{"formula": "Br5 Pu1 Sc1", "sg": "No. 11", "xc": "r2SCAN+rVV10", "distance between the nearest scandium and bromine atoms [angstrom]": 2.73, "distance between the nearest plutonium and bromine atoms [angstrom]": 2.97}
{"formula": "Ir3 Mn2 Rh3", "sg": "No. 47", "xc": "r2SCAN", "distance between the nearest manganese and iridium atoms [angstrom]": 2.69, "distance between the nearest rhodium and iridium atoms [angstrom]": 2.69, "shortest Rh–Rh distance [angstrom]": 2.69}
{"formula": "V3SnN", "sg": "Cmcm", "xc": "r2SCAN", "distance between the nearest vanadium and nitrogen atoms [angstrom]": 2.00, "distance between the nearest vanadium and tin atoms [angstrom]": 2.78}
{"formula": "As2 Se2 Te1", "sg": "No. 12", "xc": "r2SCAN+rVV10", "distance between the nearest arsenic and selenium atoms [angstrom]": 2.42, "distance between the nearest arsenic and tellurium atoms [angstrom]": 2.69}
{"formula": "Mg1 Mn1 O6 U1", "sg": "No. 102", "xc": "r2SCAN+U", "distance between the nearest manganese and oxygen atoms [angstrom]": 1.89, "distance between the nearest magnesium and oxygen atoms [angstrom]": 2.05, "distance between the nearest uranium and oxygen atoms [angstrom]": 2.07}
{"formula": "Au1 Bi1 Te2", "sg": "No. 166", "xc": "r2SCAN+rVV10", "distance between the nearest gold and tellurium atoms [angstrom]": 2.94, "distance between the nearest bismuth and tellurium atoms [angstrom]": 3.15}
{"formula": "Ag1 Ca2 N1", "sg": "No. 160", "xc": "r2SCAN", "distance between the nearest calcium and nitrogen atoms [angstrom]": 2.41, "distance between the nearest calcium and silver atoms [angstrom]": 3.19}
{"formula": "Mg2Pt2In", "sg": "Immm", "xc": "r2SCAN", "shortest Pt–Pt distance [angstrom]": 2.61, "distance between the nearest platinum and indium atoms [angstrom]": 2.67, "distance between the nearest magnesium and platinum atoms [angstrom]": 2.75}
{"formula": "Ge1 Mn1 O12 S3", "sg": "No. 161", "xc": "r2SCAN+U", "distance between the nearest sulfur and oxygen atoms [angstrom]": 1.44, "distance between the nearest germanium and oxygen atoms [angstrom]": 1.88, "distance between the nearest manganese and oxygen atoms [angstrom]": 2.14}
{"formula": "Al1 Tb3", "sg": "No. 221", "xc": "r2SCAN", "distance between the nearest terbium and aluminum atoms [angstrom]": 3.36, "shortest Tb–Tb distance [angstrom]": 3.36}
{"formula": "Cr2 K1 La1 O8", "sg": "No. 14", "xc": "r2SCAN", "distance between the nearest chromium and oxygen atoms [angstrom]": 1.60, "distance between the nearest lanthanum and oxygen atoms [angstrom]": 2.49, "distance between the nearest potassium and oxygen atoms [angstrom]": 2.73}
{"formula": "ScTi3In3", "sg": "P63/m", "xc": "r2SCAN", "distance between the nearest titanium and indium atoms [angstrom]": 2.81, "distance between the nearest scandium and indium atoms [angstrom]": 3.04}
{"formula": "Y7PdS5", "sg": "Cmcm", "xc": "r2SCAN", "distance between the nearest yttrium and sulfur atoms [angstrom]": 2.71, "distance between the nearest yttrium and palladium atoms [angstrom]": 2.87}
{"formula": "Cu1 Pd4 Ta1", "sg": "No. 12", "xc": "r2SCAN", "distance between the nearest tantalum and palladium atoms [angstrom]": 2.65, "distance between the nearest palladium and copper atoms [angstrom]": 2.66}
{"formula": "La8NiSn2", "sg": "C2/m", "xc": "r2SCAN", "distance between the nearest lanthanum and nickel atoms [angstrom]": 2.64, "shortest La–La distance [angstrom]": 3.00, "distance between the nearest lanthanum and tin atoms [angstrom]": 3.38}
{"formula": "Cr1 S6 Ti3", "sg": "No. 163", "xc": "r2SCAN", "distance between the nearest titanium and sulfur atoms [angstrom]": 2.41, "distance between the nearest chromium and sulfur atoms [angstrom]": 2.44}